Computed values

hybrid DFT (HSE06) gives the (110) face of Sc-V-Ru compound Sc3VRu4 (P4/mmm) (film thickness 6.6 Å) a calculated band gap of 0.00 eV.
optB86b-vdW predicts that the (10-11) face of La-Pd-Al compound La2Pd6Al (R-3m) (film thickness 9.6 Å) has a work function of 3.96 eV.
r²SCAN+SOC gives the (110) face of Y-Sc-Ag-Cu compound YScAgCu (P4mm) (film thickness 9.5 Å) (remark: doubtful: it includes the strain energy of another functional's geometry) a surface energy of 1.15 J/m².
DFT (r2SCAN) gives the (100) face of Au3SnSb2 (gold tin antimonide) (I4/mmm) (film thickness 8.0 Å) a work function of 4.62 eV.
r²SCAN+D3(BJ) predicts that Vac_Te⁰ (site 3 of 8) in HfZr2PtTe8 (hafnium zirconium platinum telluride) (P3m1) (supercell size: 36 atoms) has a mean outward shift of the defect site's first shell of neighbours of 0.328 Å and a largest shift of a host atom of 0.357 Å.
WC predicts that C_O (site 3 of 4) in CaAl2O4 (calcium aluminum oxide) (P21/m) (12.5% C substitution) has a net spin moment of the cell of 2 μB and a largest spin moment on one atom of 0.911 μB.
DFT (r2SCAN) predicts that the (100) surface of BaMg2As2 (I4/mmm) (8.6 Å film) has a surface energy of 0.90 J/m².
B3PW91 gives Ga substituting for Hg (site 1 of 2) in Hg3ZrSe2Cl6 (P21/c) (1 in 6) a calculated widest gap near the Fermi level of 1.583 eV, a net spin moment of the cell of 1 μB and a largest spin moment on one atom of 0.263 μB.
optPBE-vdW predicts that As_Si in ordered TaNiGe0.5Si0.5 (Pmc21) (1 in every 4 substituted) has a density of states within about 0.4 eV of the Fermi level of 0.540 states/eV per atom.
DFT (r2SCAN) gives HfRuPdGa (I-4m2) a lattice constant a of 4.227 Å, a lattice constant c of 6.977 Å, a density of 12.14 g/cm³, a mean distance to the nearest neighbour of 2.740 Å and a shortest distance between two atoms of 2.740 Å.
hybrid DFT (HSE06) gives a neutral Xe interstitial in YbIn (Pm-3m) (32-atom cell, from the pure elements) (remark: doubtful: it includes the strain energy of another functional's geometry) a defect formation energy of 7.34 eV.
DFT (PBEsol) predicts that Vac_Au⁰ in Ca2Ir3AuGe4 (calcium iridium gold germanide) (P-4m2) (supercell size: 40 atoms) has a density of states within about 0.4 eV of the Fermi level of 0.511 states/eV per atom.
MACE-MPA-0 (machine-learned potential) gives Ti2NbB4 (Immm) a bulk modulus of 258 GPa.
DFT (r2SCAN) predicts that Ti_Zr in Zr-Al compound Zr2Al3 (Fdd2) (1 in every 12 substituted) has a density of states within about 0.4 eV of the Fermi level of 0.533 states/eV per atom.
PET-OMat-S (machine-learned potential) predicts that the (110) face of Zr-Rh-Zn compound Zr5RhZn4 (P4/mmm) (film thickness 9.4 Å) has a surface energy of 1.48 J/m².
DFT (PBEsol) gives a thin (11-20)-oriented layer of LaAuAs (lanthanum gold arsenide) (~9 Å thick, indexed on the ordered crystal's axes, outermost Au replaced by Ag) a work function of 3.84 eV.
PET-OMAD-S (machine-learned potential) gives Al1 As2 B2 Sb1 (P3m1) a bulk modulus of 89 GPa.
DFT (r2SCAN) predicts that ordered In0.5Al0.5Se (C2/m) has a volume of 29.3 Å³ per atom.
PBEsol+DMFT gives the (110) face of V-Ni compound VNi8 (I4/mmm) (film thickness 10.4 Å) a largest lasting moment of a d shell in the paramagnet of 0.281 μB, a largest instantaneous moment of a d shell of 1.888 μB and a mass enhancement of the quasiparticles of 1.922.
DFT (r2SCAN) predicts that Hf6TiN7 (hafnium titanium nitride) (R-3m) has a density of states within about 0.4 eV of the Fermi level of 0.314 states/eV per atom.
DFT (PBEsol) predicts that Al_In in U-In compound UIn3 (Pm-3m) (1 in every 24 substituted) has a density of states within about 0.4 eV of the Fermi level of 1.470 states/eV per atom and a net spin moment of the cell of 0.000 μB.
r²SCAN+D3(BJ)-ATM predicts that F_O (1-fold site) in ordered Sr0.5Ca0.5SO4 (P-3m1) (1 in every 24 substituted) has a substitution energy of 1.42 eV.
DFT (PBEsol) gives the (110) surface of V3PtN (C2/m) (10.6 Å film) a density of states within about 0.2 eV of the Fermi level of 0.909 states/eV per atom.
DFT (r2SCAN) predicts that AuBiAs (gold bismuth arsenide) (P213) has a volume of 24.1 Å³ per atom.